DFT results

According to GGA-PBE, a sheet of GeBi2S2Te2 (+3.2% uniaxial strain in its plane, at right angles to a shortest lattice vector, other dimensions held) has a theoretical min. direct gap of 0.926 eV. At the GFN1-xTB (tight binding) level, InGa₃P₄ (P3m1, no. 156) shows a volume of 23.2 Å³ per atom. According to HSE06@PBE, W₂SSe₃ (Pmm2, no. 25) has a theoretical bandgap of 1.34 eV. According to GGA-PBEsol, K₂PbGeO₄ (C2, no. 5) (remark: doubtful) has an orientationally averaged effective hole mass (harmonic average) of 4.062 m₀. At the r²SCAN level, Hf₃Nb₃C₄ (P3m1, no. 156) shows a volume of 14.3 Å³ per atom. At the GGA-PBE level, gallium antimonide (-4.5% biaxial strain in the (111) plane, other dimensions held) shows a nearest-neighbor distance averaged over all atoms of 2.602 Å, a minimum first-shell distance around Ga of 2.602 Å and a maximum first-shell bond length around gallium of 2.639 Å. According to GGA-PBE, CrTaS₄ (P6̄m2, no. 187) (remark: doubtful: it includes the strain energy of another functional's geometry) has a formation energy per atom of -0.88 eV per atom. At the r²SCAN level, fluorite-type platinum dialuminide (Fm3̄m, no. 225) shows an a-axis lattice constant of 5.901 Å, a density of 8.049 g/cm^3 and a nearest-neighbor distance averaged over all atoms of 2.555 Å. Experimentally, it has a = 5.92 Å (cF12) and a density of 7.963 g/cm³ (X-ray). According to GGA-PBEsol, Tl₂Ga₂SeTe₃ (Cmcm, no. 63) has a formation energy per atom of -0.37 eV per atom. At the r²SCAN level, hexagonal lanthanum oxide (-0.8% biaxial strain in the (0001) plane) shows an εzz (z normal to the (0001) plane) of 1.012 %. According to WC, cubic perovskite CaHfO3 (Pm-3m) (at 8 GPa) (remark: doubtful) has an orientationally averaged effective hole mass (harmonic average) of 1.226 m₀. According to PET-OMAD-S (machine-learned potential), niobium carbide (Fm3̄m, no. 225) (on the lattice of HfC) has an isotropic shear modulus μ (Hill approximation) of 104.7 GPa, an E_VRH of 265.6 GPa, an elastic constant C11 of 343.1 GPa, an elastic constant C12 of 115.1 GPa, an elastic constant C44 of 98.93 GPa and a Poisson's ratio (Hill) of 0.268. Experimentally, unstrained NbC (Fm-3m) has a Young's modulus of 580 GPa. Experimentally, unstrained NbC (cubic, Fm-3m) has a shear modulus of 200 GPa (293 K). Experimentally, unstrained NbC (fcc, Fm-3m) has a Poisson's ratio of 0.21. Experimentally, unstrained NbC (rock salt, Fm-3m) has a C11 of 620 GPa (single crystal), a C12 of 200 GPa (single crystal) and a C44 of 150 GPa (single crystal). According to MACE-MPA-0+D3(BJ) (machine-learned potential), AlGaO₃ (R3c, no. 161) (+1% uniaxial strain along [0001]) has an energy relative to the unstrained structure of 0.895 meV per atom and a uniaxial tensile stress (negative in compression) of 3.141 GPa. According to WC, WMoN₂ (P6₃/mmc, no. 194) (-0.75% uniaxial strain along [0001]) has a density of states within about 0.2 eV of the Fermi energy of 0.351 states/eV per atom. According to GGA-PBE, Cd₂SeS (Pmn2₁, no. 31) (+1.5% biaxial strain in the (001) plane) has a maximum first-shell bond length around selenium of 2.691 Å and an εzz (z normal to the (001) plane) of -2.135 %. At the GGA-PBEsol level, Sn₃Se₂Te (P3̄m1, no. 164) (+1.5% biaxial strain in the (0001) plane, other dimensions held) shows a frequency of the lowest Γ-point optical mode (negative values denote imaginary frequencies) of -25.57 cm⁻¹. At the LDA level, Ni₂GeSi (Pmn2₁, no. 31) (+3% uniaxial strain along [100]) shows a density of states within about 0.2 eV of the Fermi energy of 0.247 states/eV per atom, an energy relative to the unstrained structure of 3.909 meV per atom and a uniaxial tensile stress (negative in compression) of 3.117 GPa. According to SevenNet-l3i5 (machine-learned potential), IrCuAl₂ (Cmmm, no. 65) (remark: without LO-TO splitting) has a maximum zone-center phonon frequency (no LO-TO splitting) of 383 cm⁻¹. According to GGA-PBE, CdZnTe₂ (P3m1, no. 156) has a frequency of the lowest Γ-point optical mode (negative values denote imaginary frequencies) of 34.18 cm⁻¹. According to GGA-PBEsol, SnSi₅ (I4̄m2, no. 119) has a frequency of the lowest Γ-point optical mode (negative values denote imaginary frequencies) of 81.08 cm⁻¹. At the PBE+D3(BJ) level, SnSSe (Cc, no. 9) (remark: doubtful) shows a total (electronic + ionic) dielectric constant of 12.9. According to PET-OMAD-S (machine-learned potential), Cd₃STe₂ (Cm, no. 8) (-1.2% biaxial strain in the (001) plane) has an energy relative to the unstrained structure of 1.969 meV per atom and a mean in-plane stress (negative in compression) of -0.844 GPa. At the SevenNet-0 (machine-learned potential) level, Ti₃Co₃Ge₂Si (P6̄, no. 174) shows a frequency of the lowest Γ-point optical mode (negative values denote imaginary frequencies) of 90.37 cm⁻¹. According to BLYP, Mn₃ZnN (Pm3̄m, no. 221) (remark: not the ground state) has a density of states within about 0.2 eV of the Fermi energy of 0.888 states/eV per atom, a degree of spin polarisation around EF of -16.86 % and a highest spin moment of any atom of 2.990 μ_B. As measured, it has an ordered moment of 0.617 μB (cubic, for Mn, 4.2 K, Mn I site).